Calculated properties

the reaction chd* → cyclo[CH2CHCHCHCHCH]* + H* on Rh(111) precovered with 2.5 Me-amd per nm² (1.57 nm² cell, Me-amd: N,N'-dimethylacetamidinate, chd: 1,3-cyclohexadiene) was studied in optB88-vdW//rev-vdW-DF2 (remark: the same calculation in rev-vdW-DF2 missed its lab check on clean surfaces' barriers), where its activation barrier relative to the adsorbed reactant equals 0.44 eV. Within rev-vdW-DF2, CH3CH2OH* → CH3CHOH* + H* on Ir(111) precovered with 2.9 CH2CHCH2/nm² (slab cell with a surface area of 1.03 nm²) (remark: this method missed its lab check on clean surfaces' barriers) is found to have an activation barrier relative to the adsorbed reactant of 0.84 eV and a reverse reaction barrier with respect to separately adsorbed products of 1.08 eV. the fragmentation of surface-bound AlH(CH3)2 into surface-bound AlH(CH3) and CH3 on NiAl(110) with Al/Ni termination and a pre-existing Ni adlayer of 22.4 atoms nm⁻² (slab cell with a surface area of 0.94 nm²) was studied in RPBE//rev-vdW-DF2 (remark: the surface itself rearranges; the program warned about an electronic state; the layer rearranges into a higher form than its reference, and a lower one may exist; an adsorbed state may be short-lived; it may split as it lands), where its activation barrier relative to the adsorbed reactant equals 0.87 eV. Within rev-vdW-DF2, the reaction Ru(C2H5)Cp(CO)2* → Ru(C2H4)Cp(CO)2* + H* on Ru(0001) precovered with 7.5 CO per nm² (1.59 nm² cell) (remark: this method missed its lab check on clean surfaces' barriers) is found to have an activation barrier relative to the adsorbed reactant of 0.92 eV, an Ea,app (from the gas-phase reactant) of -1.58 eV and a transition-state energy relative to that on the clean surface, both referenced to the gas phase of 0.53 eV. the reaction Zr(C2H5)Cp2Cl* → Zr(C2H4)Cp2Cl* + H* on Al-terminated D023-ZrAl3(110) was studied in rev-vdW-DF2 (remark: this method missed its lab check), where its activation barrier relative to the adsorbed reactant equals 0.95 eV. the O-transfer step from adsorbed MoO(CH2CHCH2) to the Mo(111) surface, MoO(CH2CHCH2)* → Mo(CH2CHCH2)* + O* was studied in optB88-vdW//rev-vdW-DF2 (remark: the same calculation in rev-vdW-DF2 missed its lab check), where its activation barrier relative to the adsorbed reactant equals 0.64 eV.